Interstitial Li at the core of the pure-edge Lomer dislocation with Ga core atoms in GaP (F-43m) (Burgers vector 1/2⟨110⟩, line along ⟨110⟩, glide plane (001), core structure: 5/7 ring, one defect per 15.4 Å of line) was studied in HSE06 on r²SCAN geometries (remark: the same calculation in r2SCAN missed its lab check in Si; includes the potential of a charged line, which depends on the cell; the crystal between the cell's cores is strongly sheared), where its segregation energy to the dislocation for charge state +1, sign chosen so that positive means attraction equals 0.81 eV.
Within r²SCAN, Ca on Hf's site next to N on O's site in monoclinic HfO2 (P21/c) (in its lowest form at each charge) (remark: the supercell may bias an open shell's anisotropy; not checked against measurements) is found to have a strain derivative of the defect formation energy, dE_f/dε, for biaxial tension in the (001) plane, q = +1, E_F at the VBM of -170 meV/% and a dE_f/dε (uniaxial stress ∥ [100], tensile ε > 0, q = +1, E_F = E_VBM) of -80 meV/%.
An interstitial cobalt atom (Co_i) in Si2CN4 (Aea2) was studied in HSE06 (remark: a lower state may be missing; less sure for a partly filled d or f shell; the host's gap may be too narrow; this method missed its lab check), where its (2+/+) defect level above the top of the valence band equals 1.74 eV, its (2+/+) defect level below the bottom of the conduction band equals 4.05 eV, its (+/0) defect level above the top of the valence band equals 3.63 eV, its (+/0) defect level below the bottom of the conduction band equals 2.15 eV, its (0/-) defect level above the top of the valence band equals 3.87 eV and its (0/-) defect level below the bottom of the conduction band equals 1.92 eV.
the product complex of the gas-phase protolysis Ir(EtCp)(CO)2 + HCl → IrCl(CO)2 + EtCpH (singlet; EtCpH: 1-ethylcyclopentadiene) was studied in ωB97X-D3(BJ), where its entropy change from the isolated reactants at 298 K and 1 bar equals -140.0 J/(mol K) and its Hirshfeld group charge Q of the atoms originating from the first reactant equals 0.24 e.
the gas-phase dissociative ionization e⁻ + GeMe3(iPr) → GeMe3⁺ + iPr + 2 e⁻ was studied in CCSD(T)//ωB97X-D3(BJ) (remark: not checked against measurements), where its thermochemical threshold at 0 K equals 9.58 eV.
a 2-atom Pd cluster on α-cristobalite SiO2(101) with 2.4 OSiMe3 and 2.4 OH per nm² (lowest form found, unreacted with the surface) was studied in r²SCAN+rVV10 (remark: this method missed its lab check; may include a change of the surface itself; an atom lies within the surface; rests on an intact structure that is metastable against reacting with the surface), where its E_b/n relative to isolated adatoms (positive = attractive) equals 0.14 eV, its dissociation energy for loss of one atom as an isolated adatom equals 0.28 eV and its average binding energy per atom of the supported cluster, free-atom reference (positive = bound) equals 2.02 eV.
the H2O2-mediated cleavage of the Si-N bond of the silicon nitride cluster model SiF3-N(SiH3)2 in water, the O-O bond of H2O2 staying intact (associative attack at 1 molar etchant, with 3 more water molecules included explicitly) was studied in ωB97M-V/SMD//B3LYP-D4 (remark: this method missed its lab check; the change with temperature is unreliable; ωB97M-V's Si-N barriers are far below those from measured etch rates), where its Gibbs free energy of activation ΔG‡ at 80 °C for the greatest climb from the reactants or any previously reached minimum equals 60.4 kJ/mol and its base-10 logarithm of the per-bond Eyring rate in s⁻¹ at 80 °C and an etchant concentration of 1 mol L⁻¹ equals 3.9.
Within HSE06, interstitial N in HfZrO4 (Pc) (net spin 1 μB at charge +4 and 0 μB at charge +3, in a metastable form at charge +3) (remark: one charge is never the lowest (negative U); an unsure charge correction; the host also self-traps holes; from an extrapolated curve; such barriers missed their lab check, and real ones can be far lower) is found to have a Marcus activation energy for hole capture by the defect in charge state +3 of 0.19 eV.